Task: estimate the rVV10 result for TiCoGe in P-62m (+3.6% (0001) biaxial strain).
Answer: magnetic moment per atom 0.22 μB per atom

Q: What does optB86b-vdW give for Ti3Pd2Zn in P4mm?
A: The magnetic moment per atom is 0.10 μB per atom.